Simulation summary

Compound & Space group & Case & measured & Functional & Remark & Result \\
\hline
INZr & R$\bar{3}$m, #166 & -1.5% biaxial strain in the (0001) plane, other dimensions held & - & r²SCAN+rVV10 & - & calculated minimum direct band gap 2.053 eV \\
Mg$_{2}$S$_{4}$SeSn$_{3}$ & Imm2, #44 & - & - & PET-OMat-S (machine-learned potential) & - & E$_{form}$ -0.74 eV atom⁻¹ \\
Ge$_{2}$InSb$_{3}$Se$_{8}$ & C222, #21 & - & - & DFT (PBEsol) & - & mean atomic volume 25.0 Å^3/atom \\
ordered W$_{0.5}$Mo$_{0.5}$Se$_{2}$ & - & 2D slab & - & DFT-LDA & - & E$_{vac}$ − E$_{VBM}$ 5.47 eV \\
K$_{2}$OSe & P6$_{3}$mc, #186 & - & - & DFT (PBE) & - & harmonic mean of the directional hole effective masses 1.297 m_e \\
rocksalt SZn & Fm$\bar{3}$m, #225 & - & SZn (phase not stated): formation enthalpy -205 kJ/mol (298 K) & PET-OMat-S+D3(BJ) (machine-learned potential) & - & E$_{form}$ -0.62 eV atom⁻¹ \\
SnSe$_{2}$ (tin selenide) & - & 2D slab & - & SevenNet-0 (machine-learned potential) & - & softest optical mode frequency at q = 0 (negative if unstable) 107.5 1/cm \\
SiGe & P-6m2 & at 0.5 GPa & - & HSE06 hybrid DFT & - & calculated minimum direct band gap 0.849 eV \\
cubic O$_{2}$Zr & - & - & density 5.89 g/cm³ (cubic, single crystal, synthetic gem cubic zirconia), a = 5.1 Å (cubic, CaO-stabilized, rounded value) & r2SCAN meta-GGA & - & density 6.209 g/cm^3; a 5.089 angstrom; mean bond length between the Zr site and its 8 nearest neighbours 2.204 angstrom \\
In$_{2}$AlAs$_{3}$ (indium aluminum arsenide) & P3m1, #156 & -1.2% uniaxial strain along [11-20] & - & r²SCAN+D4 & - & calculated band gap 0.70 eV \\
ordered MoS$_{1.5}$Se$_{0.5}$ & R3m, #160 & - & - & r2SCAN meta-GGA & - & calculated minimum direct band gap 1.443 eV \\
IrCo4Si10 & I4/mmm & - & - & GFN1-xTB (tight binding) & - & elastic modulus C$_{44}$ 51.33 GPa \\
Ag1 Er1 Ni4 & F$\bar{4}$3m, No. 216 & - & - & DFT (PBEsol) & doubtful & magnetic moment 0.66 μB per atom \\
CuGe2SnO5 & P3m1 & +1.5% biaxial strain in the (0001) plane & - & rev-vdW-DF2 & - & DOS within ~0.2 eV of E$_{F}$ 0.267 states/eV per atom; spin polarisation in the vicinity of the Fermi level -35.56 %; largest local magnetic moment (spin contribution) 0.141 μB; E(ε) − E(0) 4.704 meV/atom; mean in-plane stress (negative in compression) 3.410 GPa \\
ScTiCu$_{2}$ intermetallic & P4/mmm, #123 & -2.4% biaxial strain in the (001) plane & - & r2SCAN meta-GGA & - & DOS within ~0.2 eV of E$_{F}$ 0.807 states/eV per atom; average Fermi velocity 3.005 10⁵ m/s; spin polarisation in the vicinity of the Fermi level 23.25 %; largest local magnetic moment (spin contribution) 0.484 μB \\
Co$_{3}$Ni$_{3}$Cd$_{2}$C$_{2}$ (cobalt nickel cadmium carbide) & P4mm, #99 & - & - & DFT-LDA & - & DOS within ~0.2 eV of E$_{F}$ 0.711 states/eV per atom; largest local magnetic moment (spin contribution) 0.000 μB; total-energy difference E − E(ordered Pmmm) 4.767 meV/atom \\
WS3 & P4/ncc & - & - & PBE+D3(BJ) & - & E$_{form}$ -0.40 eV atom⁻¹ \\
Sr$_{2}$HfSnO$_{6}$ (strontium hafnium tin oxide) & I4/m, #87 & - & - & DFT-LDA & - & mean atomic volume 13.0 Å^3/atom \\
CoAg intermetallic & P$\bar{6}$m2, #187 & -2.4% uniaxial strain along [11-20] & - & DFT-LDA & - & mean atomic volume 13.2 Å^3/atom \\
ordered GaP$_{0.4}$As$_{0.6}$ & R3m, #160 & - & - & DFT (PBEsol) & - & electron effective mass 0.06 m_e \\
Mo3ReS6Se2 & #156 & biaxially strained by +1.5% in the (0001) plane & - & PBE+D3(BJ) & - & DOS within ~0.4 eV of E$_{F}$ 0.283 states/eV per atom; E(ε) − E(0) 5.118 meV/atom; mean in-plane stress (negative in compression) 3.125 GPa \\
InAl3N4 & P3m1 & -1% biaxial strain in the (0001) plane & - & GW (G0W0 from PBE) & - & calculated minimum direct band gap 2.514 eV \\
ScAlO$_{3}$ (scandium aluminum oxide) & R3m, #160 & - & ScAlO3 (perovskite, Pnma): shear modulus 140 GPa (isotropic aggregate value) & DFT (PBE) & - & harmonic mean of the directional hole effective masses 0.889 m_e; VRH shear modulus G 95.31 GPa; isotropic Young's modulus in the Voigt–Reuss–Hill (VRH) scheme 245.4 GPa; elastic modulus C$_{11}$ 305.3 GPa; elastic modulus C$_{12}$ 141.3 GPa \\
Ni$_{6}$In$_{2}$BiSb (nickel indium bismuth antimonide) & Pmm2, #25 & - & - & DFT (PBEsol) & - & DOS within ~0.2 eV of E$_{F}$ 0.579 states/eV per atom \\
CdGe$_{2}$O$_{7}$Sn & C2, #5 & - & - & DFT-LDA & - & electron effective mass 0.24 m_e \\
GaNiO$_{3}$ (gallium nickel oxide) & R$\bar{3}$, #148 & - & - & DFT (PBE) & not the ground state; doubtful: the run may have ended in a false, metastable or unconverged electronic or spin state & DOS within ~0.2 eV of E$_{F}$ 0.728 states/eV per atom; largest local magnetic moment (spin contribution) 0.753 μB \\
Mg$_{6}$S$_{5}$Se & P3m1, #156 & - & - & DFT (PBEsol) & - & softest optical mode frequency at q = 0 (negative if unstable) 37.37 1/cm; average high-frequency dielectric constant 4.230; static refractive index n(0) averaged over directions 2.057; n$_{e}$ − n$_{o}$ 0.004 \\
Fe$_{2}$InO$_{4}$ (iron indium oxide) & R$\bar{3}$m, #166 & spins ferromagnetic & - & DFT (PBEsol) & - & mean atomic volume 11.8 Å^3/atom \\
C$_{2}$HfSi & P6$_{3}$mc, #186 & +1.5% biaxial strain in the (10-10) plane, other dimensions held & - & DFT (PBEsol) & - & E(ε) − E(0) 7.098 meV/atom; mean in-plane stress (negative in compression) 5.750 GPa \\
Fe$_{3}$Si (iron silicide) & Pm$\bar{3}$n, #223 & - & Fe3Si (Fm-3m): formation enthalpy -93.8 kJ/mol, or -0.243 eV/atom (298 K) & DFT (PBEsol) & - & E$_{form}$ -0.31 eV atom⁻¹ \\
Fe$_{2}$PtPd intermetallic & Cmmm, #65 & - & - & DFT (PBEsol) & - & magnetic moment 1.62 μB per atom \\
Hg$_{2}$AuBi intermetallic & F$\bar{4}$3m, #216 & - & - & r2SCAN meta-GGA & - & E$_{form}$ 0.21 eV atom⁻¹ \\